Calculated properties

ordered La3In0.5Ga0.5 (P-6m2), P = 1 GPa | HLE17 | density of states within about 0.2 eV of the Fermi level: 2.145 states/eV per atom
NbCo2NiSi5 (P3m1), +1.5% strain along [1-100], no Poisson relaxation | PBEsol | density of states within about 0.2 eV of the Fermi level: 0.239 states/eV per atom | energy relative to the unstrained cell: 2.575 meV/atom | uniaxial stress, positive in tension: 4.326 GPa